DFT results

PBEsol on HSE06 geometries run on 4H-CSi (space group P6₃mc, no. 186), N(C)-Ti(Si), 4H polytype, charge 0, spin 1/2, on the hexagonal site of C and the quasi-cubic site of Si, about Cs symmetry, nucleus: Si with 4 C at 1.85 to 1.91 Å, 3.22 Å from the atom with the most spin (remark: the isotropic part lacks core polarization) finished: ²⁹Si a_iso = -35.8 MHz, A_dip(²⁹Si) (A∥ = A_iso + 2A_dip) = -1.45 MHz